the intermediate species in Y–O bond rupture via F⁻ attack on YCl2(H2O)-OY(OH)2(H2O) (a molecular model of Y2O3) in aqueous medium (3 further explicit waters, etchant at 1 mol/L, a path on which the metal first binds the new group; at this point: with the bond whole and a new group other than water on the metal) was studied in ωB97M-V/SMD//B3LYP-D4, where its WBI(Y–F, new bond) equals 0.60.